First-principles data

rhombohedral Al3Ga4N7 in R3m, no. 160 by PBEsol -> electron effective mass m* 0.34 m0
tetragonal Be3Cd2Se5 in I-4m2, no. 119 by HSE06 -> electron effective mass m* 0.18 m0
Ba3As2P in P-62m by PBEsol (remark: doubtful: the gap is so narrow that the bands may be inverted) -> electron effective mass m* 0.25 m0
orthorhombic SnPbSSe in Pmm2, no. 25 by rVV10 -> electron effective mass m* 0.13 m0
Hg3PI3 in Pm by r²SCAN -> electron effective mass m* 0.13 m0
Pb3ZnS4 in Pmm2 by r²SCAN -> electron effective mass m* 0.25 m0
monoclinic Ag2N2C2SO in Pm, no. 6 by rev-vdW-DF2 -> electron effective mass m* 0.76 m0
orthorhombic ordered Hf0.25Ti0.75O2 in C222, no. 21 by LAK -> electron effective mass m* 0.77 m0
orthorhombic oxygen difluoride in Pnma, no. 62, pressure: 2 GPa by LDA -> electron effective mass m* 1.85 m0
orthorhombic CaBF5 in Pmn21, no. 31 by r²SCAN -> electron effective mass m* 0.78 m0
cubic BiCdBaNa in F-43m, no. 216 by TASK -> electron effective mass m* 0.19 m0
cubic InIrZrMg in F-43m, no. 216 by LDA -> electron effective mass m* 1.03 m0
triclinic Ti4Mg3CaN8 in P1, no. 1 by PBEsol -> electron effective mass m* 0.94 m0
PbTi2GeO6 in Fm-3m, at 8 GPa by optB86b-vdW (remark: doubtful) -> electron effective mass m* 0.63 m0
rhombohedral ScCdPS in R3m, no. 160 by OFR2 -> electron effective mass m* 0.26 m0
trigonal W2HfSe8 in P-3m1, no. 164 by LDA -> electron effective mass m* 0.56 m0